First-principles data

[r2SCAN] Sc3Pt3Al2 in P63/mcm: colour CIELAB (L*) = 76, colour CIELAB (a*) = 2, colour CIELAB (b*) = 4, colour CIELAB (C*) = 5
[HSE06] C5H11Cl2O3V in P-1: calculated band gap = 3.41 eV
[r2SCAN+rVV10] C6H4Cl4GaNSTe in P-1: energy above hull = 239 meV/atom, cohesive energy = 4.45 eV/atom, density = 2.51 g/cm³, formation energy with spin-orbit coupling = -0.326 eV/atom
[r2SCAN] Cd2OTe in I-42d: hydrostatic bulk modulus = 66.3 GPa
[r2SCAN] Fe2Ni2PdPt2 in C2/m: formation energy = -0.18 eV/atom
[r2SCAN+U] Sr2MnIrO6 in I4/m: field gradient Vzz (Sr) = -5.16 ×10²¹ V/m², field gradient's asymmetry (Sr) = 0.00, quadrupole coupling size (Sr) = 38.0 MHz, highest NQR line (Sr) = 6.34 MHz, field gradient Vzz (Mn) = -1.42 ×10²¹ V/m², field gradient's asymmetry (Mn) = 0.00
[r2SCAN] CaFeCuC in P4/nmm: nearest neighbours (Fe–C) = 1.91 Å, nearest neighbours (Cu–Cu) = 2.43 Å, nearest neighbours (Ca–C) = 2.91 Å
[r2SCAN] Zr3WMn8 in P1: electrons per atom (filled shells, Zr 4d) = 3.3, band centre from the Fermi level (filled shells, Zr 4d) = -1.86 eV, electrons per atom (filled shells, W 5d) = 5.2, band centre from the Fermi level (filled shells, W 5d) = -1.76 eV, electrons per atom (filled shells, Mn 3d) = 5.7, band centre from the Fermi level (filled shells, Mn 3d) = -2.82 eV
[r2SCAN+U] CaPbCu2F8 in I-4: field gradient Vzz (Ca) = 0.47 ×10²¹ V/m², field gradient's asymmetry (Ca) = 0.00, quadrupole coupling size (Ca) = 0.459 MHz, highest NQR line (Ca) = 0.098 MHz, field gradient Vzz (Pb) = 3.99 ×10²¹ V/m², field gradient's asymmetry (Pb) = 0.00
[r2SCAN] Gd2Ge2O7 in Fd-3m: distance to the next valence band of its spin = 0.16 eV
[r2SCAN+rVV10] Rb3VTe2S2 in Fmm2: hole mass (along b) = 0.56 m_e, hole mass (along c) = 1.1 m_e, hole mass (along a) = 11 m_e
[r2SCAN] TiVMoMn in P4mm: calculated band gap = 0.00 eV
[r2SCAN] AlB2-type YB2 in P6/mmm: resistivity times mean free path along worst axis = 15.1 ×10⁻¹⁶ Ω m²
[r2SCAN+U] MnV2TeO7 in P-1: elastic constant (C11) = 178 GPa, elastic constant (C12) = 56.9 GPa, elastic constant (C13) = 38.2 GPa, elastic constant (C22) = 141 GPa, elastic constant (C23) = 33.5 GPa, elastic constant (C33) = 80.0 GPa
[r2SCAN] Ti2PSe in R3m: formation energy = -1.25 eV/atom
[r2SCAN] CuTi2Se4 in Fd-3m: formation energy = -1.11 eV/atom